Q: What does ωB97M-V/SMD//B3LYP-D4 with no outer waters give for the aqueous conversion of [In(C4H4NO2)(H2O)5]²⁺ (octahedral, singlet, ligand bound by 1 amide N) to [In(C4H4NO2)(H2O)6]²⁺ (pentagonal bipyramidal, singlet, ligand bound by 1 amide N) (balanced by liquid water; ligand, in any protonation state: succinimidate) (remark: not checked against measurements)?
A: The standard Gibbs energy change at 25 °C is 20.9 kJ/mol.

Q: What does LC-ωPBE-D3(BJ)/SMD//B3LYP-D4 with no outer waters give for the aqueous conversion of [In(C2H4NO2)2(H2O)2]⁺ (octahedral, singlet, ligand bound by 2 amine N and 2 carboxyl O) to [In(C2H4NO2)2(H2O)3]⁺ (capped octahedral, singlet, ligand bound by 2 amine N and 2 carboxyl O) (balanced by liquid water; ligand, in any protonation state: glycinate) (remark: not checked against measurements)?
A: The standard Gibbs energy change at 25 °C is 26.2 kJ/mol.

Q: What does PBE0-D3(BJ)/SMD//B3LYP-D4 with no outer waters give for the aqueous conversion of [Bi(NH3)5(H2O)2]³⁺ (distorted pentagonal bipyramidal, singlet) to [Bi(NH3)5(H2O)]³⁺ (octahedral, singlet) (balanced by liquid water) (remark: not checked against measurements)?
A: The standard Gibbs energy change at 25 °C is -6.3 kJ/mol.

Q: What does PBE0-D3(BJ)/SMD//B3LYP-D4 with no outer waters give for the aqueous conversion of [SiO(C3H4O3)(OH)2]²⁻ (tetrahedral, singlet, ligand bound by 1 alcohol O) to [Si(C3H4O3)(OH)4]²⁻ (trigonal bipyramidal, singlet, ligand bound by 1 alcohol O) (balanced by liquid water; ligand, in any protonation state: L-lactate) (remark: not checked against measurements)?
A: The standard Gibbs energy change at 25 °C is 17.1 kJ/mol.

Q: What does LC-ωPBE-D3(BJ)/SMD//B3LYP-D4 with no outer waters give for the aqueous conversion of [Fe(C6H6O7)(H2O)4]⁺ (octahedral, sextet, ligand bound by 1 alcohol O and 1 carboxyl O, protonated at carboxyl O ×2) to [Fe(C6H6O7)(H2O)3]⁺ (octahedral, sextet, ligand bound by 1 alcohol O and 2 carboxyl O, protonated at carboxyl O ×2) (balanced by liquid water; ligand, in any protonation state: citrate) (remark: not checked against measurements)?
A: The standard Gibbs energy change at 25 °C is -3.8 kJ/mol.

Task: estimate the r²SCAN-D4/SMD//B3LYP-D4 with no outer waters result for the aqueous conversion of [Zn(C3H2O4)(H2O)4] (octahedral, singlet, ligand bound by 2 carboxyl O) to [Zn(C3H2O4)(H2O)5] (octahedral, singlet, ligand bound by 1 carboxyl O) (balanced by liquid water; ligand, in any protonation state: malonate) (remark: not checked against measurements).
Answer: standard Gibbs energy change at 25 °C 21.6 kJ/mol

Task: estimate the ωB97M-V/SMD//B3LYP-D4 with no outer waters result for the aqueous conversion of [Hg(C6H5N3)(OH)(H2O)2]⁺ (distorted seesaw, singlet, ligand bound by 1 ring N, protonated at ring N) to [Hg(C6H5N3)(OH)]⁺ (linear, singlet, ligand bound by 1 ring N, protonated at ring N) (balanced by liquid water; ligand, in any protonation state: benzotriazole) (remark: not checked against measurements).
Answer: standard Gibbs energy change at 25 °C -11.8 kJ/mol

Q: What does PBE0-D3(BJ)/SMD//B3LYP-D4 with no outer waters give for the aqueous conversion of [Ni(C6H4O2)2(H2O)2]²⁻ (octahedral, triplet, ligand bound by 4 phenolic O) to [Ni(C6H4O2)2]²⁻ (square planar, singlet, ligand bound by 4 phenolic O) (balanced by liquid water; ligand, in any protonation state: catecholate) (remark: not checked against measurements)?
A: The standard Gibbs energy change at 25 °C is 7.3 kJ/mol.

Q: What does ωB97M-V/SMD//B3LYP-D4 with no outer waters give for the aqueous conversion of [BiCl(H2O)7]²⁺ (dodecahedral, singlet) to [BiCl(H2O)6]²⁺ (pentagonal bipyramidal, singlet) (balanced by liquid water) (remark: not checked against measurements)?
A: The standard Gibbs energy change at 25 °C is 12.3 kJ/mol.

Q: What does ωB97M-V/SMD//B3LYP-D4 with 12 explicit outer waters and a learned potential's vibrations give for the conversion of singlet octahedral [MoO3F(H2O)2]⁻ to singlet trigonal bipyramidal [MoO3F(H2O)]⁻ in aqueous solution (balanced by liquid water) (remark: not checked against measurements; unsure by about 10 kJ/mol)?
A: The standard Gibbs energy change at 25 °C is 18.0 kJ/mol.

Task: estimate the PBE0-D3(BJ)/SMD//B3LYP-D4 with no outer waters result for the aqueous conversion of H3P2O7⁻ (singlet, protonated at phosphoryl O ×3) to H3P2O7⁻ (singlet, closed by a hydrogen bond from an acidic OH to another of its oxygens, protonated at phosphoryl O ×3) (ligand, in any protonation state: pyrophosphate) (remark: not checked against measurements).
Answer: standard Gibbs energy change at 25 °C -15.2 kJ/mol

Q: What does LC-ωPBE-D3(BJ)/SMD//B3LYP-D4 with no outer waters give for the aqueous conversion of [Zn(H3SiO4)2(H2O)3] (trigonal bipyramidal, singlet, ligand bound by 2 O, protonated at O ×6) to [Zn(H3SiO4)2(H2O)4] (octahedral, singlet, ligand bound by 2 O, protonated at O ×6) (balanced by liquid water; ligand, in any protonation state: silicate) (remark: not checked against measurements)?
A: The standard Gibbs energy change at 25 °C is 11.8 kJ/mol.

Task: estimate the LC-ωPBE-D3(BJ)/SMD//B3LYP-D4 with no outer waters result for the aqueous conversion of [AlCl(OH)(H2O)4]⁺ (octahedral, singlet) to [AlCl(OH)(H2O)3]⁺ (trigonal bipyramidal, singlet) (balanced by liquid water) (remark: not checked against measurements).
Answer: standard Gibbs energy change at 25 °C 8.6 kJ/mol

Task: estimate the ωB97M-V/SMD//B3LYP-D4 with no outer waters result for the aqueous conversion of [Ba(C2H4O7P2)(H2O)6]²⁻ (distorted capped square antiprismatic, singlet, ligand bound by 3 phosphoryl O, protonated at alcohol O) to [Ba(C2H5O7P2)(OH)(H2O)6]²⁻ (tricapped trigonal prismatic, singlet, ligand bound by 2 phosphoryl O, protonated at alcohol O and phosphoryl O) (balanced by liquid water; ligand, in any protonation state: 1-hydroxyethane-1,1-diphosphonate) (remark: not checked against measurements).
Answer: standard Gibbs energy change at 25 °C 31.8 kJ/mol

Task: estimate the LC-ωPBE-D3(BJ)/SMD//B3LYP-D4 with no outer waters result for the aqueous conversion of [HfCl(OH)2(H2O)4]⁺ (pentagonal bipyramidal, singlet) to [HfCl(OH)2(H2O)5]⁺ (dodecahedral, singlet) (balanced by liquid water) (remark: not checked against measurements).
Answer: standard Gibbs energy change at 25 °C 22.1 kJ/mol

Task: estimate the ωB97M-V/SMD//B3LYP-D4 with no outer waters result for the aqueous conversion of [CoCl2(OH)(H2O)3] (octahedral, singlet) to [CoCl2(OH)(H2O)2] (trigonal bipyramidal, quintet) (balanced by liquid water) (remark: not checked against measurements; a closed shell was kept, though an open one is lower).
Answer: standard Gibbs energy change at 25 °C -8.7 kJ/mol

Task: estimate the PBE0-D3(BJ)/SMD//B3LYP-D4 with no outer waters result for the aqueous conversion of [RuF(OH)3(H2O)2]⁻ (octahedral, doublet) to [RuF(OH)3]⁻ (square planar, quartet) (balanced by liquid water) (remark: not checked against measurements).
Answer: standard Gibbs energy change at 25 °C -29.1 kJ/mol

Task: estimate the ωB97M-V/SMD//B3LYP-D4 with no outer waters result for the aqueous conversion of [MoO2(C3H2O4)(OH)(H2O)]⁻ (distorted octahedral, singlet, ligand bound by 2 carboxyl O) to [MoO3(C3H3O4)]⁻ (tetrahedral, singlet, ligand bound by 1 carboxyl O, protonated at carboxyl O) (balanced by liquid water; ligand, in any protonation state: malonate) (remark: not checked against measurements).
Answer: standard Gibbs energy change at 25 °C 6.2 kJ/mol

Task: estimate the ωB97M-V/SMD//B3LYP-D4 with 12 explicit outer waters and a learned potential's vibrations result for the aqueous conversion of [Zn(CN)(H2O)5]⁺ (octahedral, singlet, ligand bound by 1 C) to [Zn(CN)(H2O)4]⁺ (trigonal bipyramidal, singlet, ligand bound by 1 C) (balanced by liquid water; ligand, in any protonation state: cyanide) (remark: not checked against measurements; unsure by about 10 kJ/mol).
Answer: standard Gibbs energy change at 25 °C 2.0 kJ/mol

Q: What does ωB97M-V/SMD//B3LYP-D4 with 12 explicit outer waters and a learned potential's vibrations give for the aqueous conversion of [Ce(HO2)(H2O)6]²⁺ (dodecahedral, doublet, ligand bound by 1 O and 1 OH, protonated at coordinated O) to [Ce(HO2)(H2O)7]²⁺ (capped square antiprismatic, doublet, ligand bound by 1 O and 1 OH, protonated at coordinated O) (balanced by liquid water; ligand, in any protonation state: peroxide) (remark: not checked against measurements; unsure by about 10 kJ/mol)?
A: The standard Gibbs energy change at 25 °C is 8.0 kJ/mol.

Q: What does PBE0-D3(BJ)/SMD//B3LYP-D4 with no outer waters give for the aqueous conversion of [Ag(C2H4NO2)(H2O)3] (distorted seesaw, singlet, ligand bound by 1 amine N) to [Ag(C2H4NO2)(H2O)] (T-shaped, singlet, ligand bound by 1 amine N and 1 carboxyl O) (balanced by liquid water; ligand, in any protonation state: glycinate) (remark: not checked against measurements)?
A: The standard Gibbs energy change at 25 °C is -14.4 kJ/mol.

Q: What does ωB97M-V/SMD//B3LYP-D4 with 12 explicit outer waters and a learned potential's vibrations give for the aqueous conversion of [Hf(HO2)(O2)(OH)3(H2O)]²⁻ (pentagonal bipyramidal, singlet, ligand bound by 3 O, protonated at O) to [Hf(HO2)2(OH)4]²⁻ (octahedral, singlet, ligand bound by 2 O, protonated at O ×2) (balanced by liquid water; ligand, in any protonation state: peroxide) (remark: not checked against measurements; unsure by about 10 kJ/mol)?
A: The standard Gibbs energy change at 25 °C is 37.0 kJ/mol.

Q: What does LC-ωPBE-D3(BJ)/SMD//B3LYP-D4 with no outer waters give for the aqueous conversion of [MoO2(C2HO4)2(H2O)2] (distorted octahedral, singlet, ligand bound by 2 carboxyl O, protonated at carboxyl O ×2) to [MoO2(C2HO4)2(H2O)] (octahedral, singlet, ligand bound by 3 carboxyl O, protonated at carboxyl O ×2) (balanced by liquid water; ligand, in any protonation state: oxalate) (remark: not checked against measurements)?
A: The standard Gibbs energy change at 25 °C is -17.1 kJ/mol.

Q: What does ωB97M-V/SMD//B3LYP-D4 with no outer waters give for the aqueous conversion of [RuOF3(OH)(H2O)] (distorted octahedral, singlet) to [RuOF3(OH)(H2O)] (octahedral, triplet) (remark: not checked against measurements)?
A: The standard Gibbs energy change at 25 °C is 19.9 kJ/mol.

Task: estimate the r²SCAN-D4/SMD//B3LYP-D4 with no outer waters result for the aqueous conversion of [WO2Cl2(OH)(H2O)]⁻ (distorted octahedral, singlet) to [WO2Cl2(OH)]⁻ (square pyramidal, singlet) (balanced by liquid water) (remark: not checked against measurements).
Answer: standard Gibbs energy change at 25 °C 6.6 kJ/mol

Q: What does r²SCAN-D4/SMD//B3LYP-D4 with no outer waters give for the aqueous conversion of [La(HO2)2(H2O)5]⁺ (distorted tricapped trigonal prismatic, singlet, ligand bound by 2 O and 2 OH, protonated at coordinated O ×2) to [La(HO2)2(H2O)6]⁺ (capped square antiprismatic, singlet, ligand bound by 2 O and 1 OH, protonated at O and coordinated O) (balanced by liquid water; ligand, in any protonation state: peroxide) (remark: not checked against measurements)?
A: The standard Gibbs energy change at 25 °C is 15.7 kJ/mol.

Task: estimate the LC-ωPBE-D3(BJ)/SMD//B3LYP-D4 with no outer waters result for the aqueous conversion of C4H5O6⁻ (singlet, protonated at alcohol O ×2 and carboxyl O) to C4H5O6⁻ (singlet, closed by a hydrogen bond from an acidic OH to another of its oxygens, protonated at alcohol O ×2 and carboxyl O) (ligand, in any protonation state: L-tartrate) (remark: not checked against measurements).
Answer: standard Gibbs energy change at 25 °C -13.7 kJ/mol

Task: estimate the ωB97M-V/SMD//B3LYP-D4 with 12 explicit outer waters and a learned potential's vibrations result for the aqueous conversion of [Co(C3H5NO2S)(H2O)3] (octahedral, quartet, ligand bound by 1 amine N, 1 carboxyl O and 1 thiol S) to [Co(C3H5NO2S)(H2O)4] (octahedral, quartet, ligand bound by 1 amine N and 1 thiol S) (balanced by liquid water; ligand, in any protonation state: L-cysteinate) (remark: not checked against measurements; unsure by about 10 kJ/mol).
Answer: standard Gibbs energy change at 25 °C 5.0 kJ/mol

Q: What does ωB97M-V/SMD//B3LYP-D4 with 12 explicit outer waters and a learned potential's vibrations give for the aqueous conversion of [Co(C2H7NO)(H2O)4]³⁺ (octahedral, singlet, ligand bound by 1 alcohol OH and 1 amine N, protonated at coordinated alcohol O) to [Co(C2H7NO)(H2O)5]³⁺ (octahedral, singlet, ligand bound by 1 amine N, protonated at alcohol O) (balanced by liquid water; ligand, in any protonation state: ethanolamine) (remark: not checked against measurements; unsure by about 10 kJ/mol)?
A: The standard Gibbs energy change at 25 °C is 24.0 kJ/mol.

Q: What does LC-ωPBE-D3(BJ)/SMD//B3LYP-D4 with no outer waters give for the aqueous conversion of [Bi(NO3)(H2O)7]²⁺ (square antiprismatic, singlet, ligand bound by 1 O) to [Bi(NO3)(H2O)6]²⁺ (dodecahedral, singlet, ligand bound by 2 O) (balanced by liquid water; ligand, in any protonation state: nitrate) (remark: not checked against measurements)?
A: The standard Gibbs energy change at 25 °C is -8.9 kJ/mol.

Q: What does PBE0-D3(BJ)/SMD//B3LYP-D4 with no outer waters give for the aqueous conversion of [Co(NH2OH)2(H2O)4]²⁺ (octahedral, quartet, ligand bound by 1 O on N and 1 amine N, protonated at O on N and amine N) to [Co(NH2OH)2(H2O)3]²⁺ (square pyramidal, quartet, ligand bound by 1 O on N and 1 amine N, protonated at O on N and amine N) (balanced by liquid water; ligand, in any protonation state: hydroxylamine) (remark: not checked against measurements)?
A: The standard Gibbs energy change at 25 °C is 22.5 kJ/mol.

Q: What does PBE0-D3(BJ)/SMD//B3LYP-D4 with no outer waters give for the aqueous conversion of [Fe(CN)5(H2O)]³⁻ (octahedral, singlet, ligand bound by 5 C) to [Fe(CN)5]³⁻ (square pyramidal, singlet, ligand bound by 5 C) (balanced by liquid water; ligand, in any protonation state: cyanide) (remark: not checked against measurements; a species may have a lower form)?
A: The standard Gibbs energy change at 25 °C is 18.5 kJ/mol.